Calculated properties

GaAs with 2×10¹³ cm⁻³ Zn at +0.55% strain by VASP (r2SCAN) (remark: the next with an even envelope) => energy splitting to the next level 16.3 meV
Si:Ga ([Ga] = 1×10¹³ cm⁻³, strain ε = +0.45%) by effective-mass theory with HSE06 parameters and dopant level (remark: the next with an even envelope) => energy splitting to the next level 32.9 meV
Cd-doped GaP (2×10¹⁶ cm⁻³) under +0.6% strain by VASP (PBEsol) (remark: the next with an even envelope) => energy splitting to the next level 31.9 meV
Mg-doped GaP (1.2×10¹⁶ cm⁻³) under +0.44% strain by VASP (r2SCAN) (remark: the next with an even envelope) => energy splitting to the next level 25.4 meV
InP (dopant: Hg, doping level: 1×10¹³/cm³, strain: +0.45%) by VASP (r2SCAN) (remark: the next with an even envelope) => energy splitting to the next level 21.4 meV
GaAs (dopant: Ge, doping level: 1×10¹³/cm³, strain: +0.45%) by effective-mass theory with HSE06 parameters and dopant level (remark: the next with an even envelope) => energy splitting to the next level 19.2 meV
InP with 1×10¹⁵ cm⁻³ Zn at +0.6% strain by effective-mass theory with HSE06 parameters and dopant level (remark: the next with an even envelope) => energy splitting to the next level 27.5 meV
GaAs (dopant: Si, doping level: 1×10¹³/cm³, strain: +0.3%) by VASP (r2SCAN) (remark: the next with an even envelope) => energy splitting to the next level 12.2 meV
SiC (dopant: N, doping level: 3×10¹³/cm³, strain: +0.15%) by VASP (PBEsol) (remark: the next with an even envelope) => energy splitting to the next level 22.3 meV
InP with 1.5×10¹⁴ cm⁻³ Ca at +0.6% strain by VASP (PBEsol) (remark: the next with an even envelope) => energy splitting to the next level 19.1 meV
InP (dopant: Cd, doping level: 4×10¹³/cm³, strain: +0.6%) by VASP (PBEsol) (remark: the next with an even envelope) => energy splitting to the next level 24.7 meV
InP (dopant: Ge, doping level: 1×10¹³/cm³, strain: +0.3%) by VASP (r2SCAN) (remark: the next with an even envelope) => energy splitting to the next level 13.9 meV
InP with 5×10¹³ cm⁻³ Be at +0.6% strain by VASP (r2SCAN) (remark: the next with an even envelope) => energy splitting to the next level 25.7 meV
InP with 1.2×10¹⁵ cm⁻³ Si at +0.52% strain by VASP (r2SCAN) (remark: the next with an even envelope) => energy splitting to the next level 25.1 meV
GaP (dopant: Be, doping level: 1×10¹³/cm³, strain: +0.6%) by effective-mass theory with HSE06 parameters and dopant level (remark: the next with an even envelope) => energy splitting to the next level 33.5 meV
SiC (dopant: P, doping level: 2.2×10¹³/cm³, strain: +0.6%) by VASP (r2SCAN) (remark: the next with an even envelope) => energy splitting to the next level 32.4 meV
As-doped Si with a dopant concentration of 3×10¹⁴/cm³ and −0.55% strain by VASP (PBEsol) (remark: the next with an even envelope) => energy splitting to the next level 7.85 meV
GaP with 1×10¹⁵ cm⁻³ Zn at +0.2% strain by VASP (r2SCAN) (remark: the next with an even envelope) => energy splitting to the next level 11.0 meV
Si:Sb ([Sb] = 3×10¹³ cm⁻³, strain ε = −0.025%) by VASP (PBEsol) (remark: the next with an even envelope) => energy splitting to the next level 6.54 meV
InP:C ([C] = 2×10¹⁴ cm⁻³, ε = +0.6%) by VASP (r2SCAN) (remark: the next with an even envelope) => energy splitting to the next level 27.7 meV
Al-doped Si with a dopant concentration of 1×10¹⁴/cm³ and +0.33% strain by VASP (PBEsol) (remark: the next with an even envelope) => energy splitting to the next level 22.2 meV
Be-doped GaAs (6×10¹⁵ cm⁻³) by VASP (PBEsol) (remark: the next with an even envelope) => energy splitting to the next level 0 meV